DFT (PBE) gives a neutral As vacancy (next to 3 Al and 1 Ga) in GaAlNAs (P3m1) (32-atom cell, from the pure elements) a defect formation energy of 1.10 eV.
MACE-MPA-0+D3(BJ) (machine-learned potential) gives a neutral Ga antisite on the Te site (Ga_Te) (site 1 of 4) in a sheet of Ga3Te2Se (36-atom cell, from the pure elements) a defect formation energy of 1.76 eV.
DFT (PBE) gives a neutral vacancy on the O sublattice (V_O) (site 3 of 4) in ordered Ge0.25Si0.75O2 (Pmmm, #47) (36-atom cell, from the pure elements) a defect formation energy of 4.51 eV.
PBE+D2 predicts that a neutral In vacancy in rock-salt InP (Fm-3m) (32-atom cell, In-rich) (remark: doubtful: it includes the strain energy of another functional's geometry) has a defect formation energy of 2.36 eV.
DFT (PBEsol) gives a neutral vacancy on the Ga sublattice (V_Ga) (site 4 of 5) in InGa5N6 (P1, #1) (24-atom cell, from the pure elements) (remark: doubtful: it relaxed to a cell whose proportions differ from the given one's by over 8%) a defect formation energy of 7.40 eV.
SevenNet-0 (machine-learned potential) predicts that a neutral O interstitial in rock-salt TiN (Fm-3m) (32-atom cell, N-rich) has a defect formation energy of 1.13 eV.
revPBE gives a neutral C interstitial (C_i) in TiVC2 (R-3m, #166) (28-atom cell, from the pure elements) (remark: doubtful: it includes the strain energy of another functional's geometry) a defect formation energy of 3.28 eV.
rev-vdW-DF2 gives a neutral Te-on-Pt antisite in PtMoSe3Te (P3m1) (24-atom cell, from the pure elements) a defect formation energy of 0.56 eV.
revPBE predicts that a neutral Si antisite on the Ge site (Si_Ge) (site 6 of 6) in SnSi5Ge6 (Pm, #6) (24-atom cell, from the pure elements) (remark: doubtful: it includes the strain energy of another functional's geometry) has a defect formation energy of -0.10 eV.
DFT (PBEsol) predicts that a neutral vacancy on the Co sublattice (V_Co) in Ti3Co3Ge2Si (P3, #143) (27-atom cell, from the pure elements) has a defect formation energy of 1.91 eV.
DFT (PBE) predicts that a neutral Si vacancy (site 2 of 4) in GeSi4 (C2/m) (30-atom cell, Si-rich) has a defect formation energy of 3.15 eV.
DFT (PBEsol) gives a neutral vacancy on the Pt sublattice (V_Pt) in IrPtGeSi (Pmc2_1, #26) (32-atom cell, from the pure elements) a defect formation energy of 2.31 eV.
LAK gives neutral F at an interstitial site (F_i) in InAl5As6 (P-3m1, #164) (36-atom cell, from the pure elements) (remark: doubtful: it includes the strain energy of another functional's geometry) a defect formation energy of -3.42 eV.
DFT-LDA gives a neutral Li interstitial (Li_i) in Li5ScN2Te (P4/mmm, #123) (36-atom cell, from the pure elements) a defect formation energy of -0.16 eV.
AM05 gives a neutral Ti vacancy in TiVO4 (Cmmm) (24-atom cell, from the pure elements) (remark: doubtful: it includes the strain energy of another functional's geometry) a defect formation energy of 7.71 eV.
r2SCAN+rVV10 predicts that a neutral O interstitial in HfZrO4 (I41/a) (24-atom cell, from the pure elements) (remark: doubtful: it includes the strain energy of another functional's geometry) has a defect formation energy of 2.01 eV.
MACE-MPA-0 (machine-learned potential) gives a neutral Zr vacancy in HfZrCN (R3m) (28-atom cell, from the pure elements) a defect formation energy of 4.98 eV.
r2SCAN meta-GGA gives a neutral Zn antisite on the Cd site (Zn_Cd) (site 2 of 3) in BeCd3Zn2S6 (P3m1, #156) (36-atom cell, from the pure elements) (remark: doubtful: the cells may differ in a second way, such as a distortion that only some of them made, so their differences needn't come from the stated change) a defect formation energy of -0.61 eV.
DFT (PBEsol) predicts that a neutral Al antisite on the P site (Al_P) in ordered AlP0.25As0.75 (Pmm2, #25) (under -2.4% of biaxial strain in the (001) plane, 32-atom cell, from the pure elements) has a defect formation energy of 4.21 eV.
PET-OMat-S+D3(BJ) (machine-learned potential) gives a neutral Se antisite on the Ti site (Se_Ti) in TiSnS3Se (P3m1, #156) (24-atom cell, from the pure elements) a defect formation energy of 4.45 eV.
DFT (PBEsol) gives a neutral Nb vacancy (site 2 of 2) in ZrNb3C4 (R-3m) (32-atom cell, from the pure elements) a defect formation energy of 5.44 eV.
DFT-LDA predicts that a neutral Ge-on-S antisite in Ge3SSeTe (P3m1) (24-atom cell, from the pure elements) has a defect formation energy of 1.51 eV.
DFT (PBEsol) predicts that a neutral vacancy on the Y sublattice (V_Y) in yttrium zirconate pyrochlore (44-atom cell, from the pure elements) has a defect formation energy of 14.06 eV.
SevenNet-l3i5 (machine-learned potential) predicts that a neutral Pb vacancy (site 2 of 3) in PbSiC2 (P3m1) (36-atom cell, from the pure elements) has a defect formation energy of 2.90 eV.
PBE+D3(BJ) predicts that a neutral vacancy on the S sublattice (V_S) (site 2 of 3) in NbWS3Se (P3m1, #156) (24-atom cell, from the pure elements) has a defect formation energy of 3.79 eV.
DFT-LDA gives neutral H at an interstitial site (H_i) in Ga3Al2BAsSb5 (P1, #1) (24-atom cell, from the pure elements) a defect formation energy of 0.12 eV.
DFT (PBEsol) gives neutral O at an interstitial site (O_i) in NbP (niobium phosphide) (P-6m2, #187) (36-atom cell, Nb-rich) a defect formation energy of -1.77 eV.
rev-vdW-DF2 gives a neutral vacancy on the Mo sublattice (V_Mo) in NbMoS2Se2 (P-6m2, #187) (24-atom cell, from the pure elements) a defect formation energy of 4.98 eV.
r2SCAN meta-GGA gives a neutral vacancy on the Mg sublattice (V_Mg) in rock-salt magnesium oxide (32-atom cell, Mg-rich) a defect formation energy of 9.29 eV.
LAK predicts that neutral O at an interstitial site (O_i) in Os (osmium) (P6_3/mmc, #194) (36-atom cell, from the pure elements) (remark: doubtful: it includes the strain energy of another functional's geometry) has a defect formation energy of 3.23 eV.
PET-OMAD-S (machine-learned potential) predicts that a neutral vacancy on the Ag sublattice (V_Ag) in B11 ZrAg (32-atom cell, Zr-rich) has a defect formation energy of 1.00 eV.
r2SCAN meta-GGA gives a neutral Co-on-Al antisite in CoAl2O4 (Fd-3m) (28-atom cell, from the pure elements) (remark: doubtful: it includes the strain energy of another functional's geometry) a defect formation energy of 5.74 eV.